V4N3, film with its surfaces parallel to the (100) planes, about 8 Å thick / optB88-vdW / work function: 3.80 eV
zinc-blende BeS, substitutional silicon on the beryllium site, 1 in 27 / PBEsol / substitution energy: 4.66 eV